Computed values

Crystal & Space group & Case & Method & Remark & Result \\
\hline
Zr6AlSiC4 & P-6m2 & - & DFT (PBE) & - & calculated E$_g$ 0.00 eV \\
cubic VMn & Pm$\bar{3}$m & - & DFT-LDA & - & DOS near E$_F$ (about ±0.2 eV) 0.355 states/eV per atom; avg. Fermi velocity v$_F$ 5.345 10⁵ m/s \\
orthorhombic Ag$_2$NiSn & Pmn2$_1$ & - & DFT (PBEsol) & - & calculated E$_g$ 0.00 eV \\
Mo3TaCo12 & R-3m & - & DFT-LDA & - & volumetric mass density 11.15 g/cm3; average nearest-neighbor distance 2.472 Å; unit cell dimension a 4.985 Å; average Mo-site bond length (12 nearest neighbors) 2.487 Å \\
orthorhombic RuP$_2$ & Pnnm & fixed RuAs$_2$ cell & PET-OMAD-S (machine-learned potential) & - & bulk modulus B 95 GPa \\
orthorhombic GaIn$_2$N$_3$ & Cmcm & - & vdW-DF-C09 & doubtful: it includes the strain energy of another functional's geometry & formation enthalpy -0.20 eV atom⁻¹ \\
YSc2AlN4 & P1 & P1 order with 58% unlike pairs & DFT (PBEsol) & - & energy measured from that of the Cm ordering with an unlike-pair fraction of 54% 26.42 meV/atom \\
orthorhombic Ti$_3$MoAl$_8$ & Amm2 & ε_[100] = -1.5%, uniaxial & DFT (r2SCAN) & - & DOS near E$_F$ (about ±0.4 eV) 0.497 states/eV per atom; total energy per atom referenced to zero strain 2.012 meV/atom; uniaxial stress (tension positive) -2.655 GPa \\